K2MgZrS4 (P2/m) was studied in LDA, where its electron effective mass m* equals 0.48 m₀. Within HSE, K2Tl3InI6 (C2) (remark: doubtful) is found to have an electron effective mass m* of 0.47 m₀. KAuS2 (P4/mbm) was studied in GGA-PBEsol, where its electron effective mass m* equals 0.65 m₀. Within SCAN+rVV10, Ag3LiS2 (R-3m) is found to have an electron effective mass m* of 0.41 m₀. Within GGA-PBEsol, Cs2ScBiTe4 (P2/m) is found to have an electron effective mass m* of 0.63 m₀. Within GGA-PBEsol, YAlP2 (P3m1) is found to have an electron effective mass m* of 0.55 m₀. LiSr2AgO4 (P4/mmm) was studied in rVV10, where its electron effective mass m* equals 1.00 m₀. Within r²SCAN, Mg2Zn4S5Te (P3) is found to have an electron effective mass m* of 0.20 m₀. Within HLE16, MgCd3Se2Te2 (Amm2) is found to have an electron effective mass m* of 0.19 m₀. CaHfSiO5 (C2/c) was studied in r²SCAN, where its electron effective mass m* equals 0.81 m₀. Within GGA-PBEsol, Mg3GeS4 (I-42m) is found to have an electron effective mass m* of 0.52 m₀. magnesium tin nitride (I41/amd) was studied in LAK, where its electron effective mass m* equals 0.22 m₀. Within r²SCAN, PbGe2Si3N8 (R-3m) is found to have an electron effective mass m* of 0.30 m₀. Within v2-sregTM, ScCu2AlO4 (P-3m1) is found to have an electron effective mass m* of 0.62 m₀. Within LDA, Cd3PbSeTe3 (R3m) is found to have an electron effective mass m* of 0.18 m₀. Nb2OsNiSn2 (I-42d) was studied in r²SCAN, where its electron effective mass m* equals 0.74 m₀.